Compound, Space group, Theory, B_0 [GPa]
Hf2SnO6, C2/m, r²SCAN+U, 228